{"compound": "Ta₂N (ditantalum nitride)", "space_group": "No. 164", "system": "self-supporting film (orientation (0001), thickness 1.96 nm), 12 atomic layers thick, Ta surface and N subsurface layers on each side, 1.26 Å apart before relaxation", "method": "DFT-r2SCAN", "remark": "not checked against measurements", "formation energy per atom relative to the parent bulk crystal at 0 K [eV atom⁻¹]": 0.265, "(E − E_bulk)/A at 0 K (A the nominal surface area) [J m⁻²]": 3.11}
{"compound": "TiSi₂ (titanium disilicide)", "space_group": "No. 63", "system": "free-standing [001] nanowire (d = 0.95 nm), modeled as a periodic Ti₆Si₁₂ cell of 18 atoms", "method": "DFT-r2SCAN", "remark": "not checked against measurements; magnetic here, unlike the bulk, perhaps spuriously", "formation energy per atom relative to the parent bulk crystal at 0 K [eV atom⁻¹]": 0.875, "(E − E_bulk)/A at 0 K (A the nominal surface area) [J m⁻²]": 2.36}
{"compound": "ScAl", "space_group": "No. 221", "system": "self-supporting film (orientation (110), thickness 0.24 nm), 1 monolayer", "method": "PBEsol on rescaled r2SCAN geometries", "remark": "not checked against measurements; the relaxation wasn't fully converged", "formation energy per atom relative to the parent bulk crystal at 0 K [eV atom⁻¹]": 1.467, "(E − E_bulk)/A at 0 K (A the nominal surface area) [J m⁻²]": 1.48}
{"compound": "ZrSi2", "space_group": "Cmcm", "system": "free-standing 1.56 nm diameter [001] nanowire, 42 atoms per repeat, as Zr14Si28", "method": "RPBE on rescaled r2SCAN geometries", "remark": "not checked against measurements; partly reconstructed from the ideal cut", "formation energy per atom relative to the parent bulk crystal at 0 K [eV atom⁻¹]": 0.418, "(E − E_bulk)/A at 0 K (A the nominal surface area) [J m⁻²]": 1.54}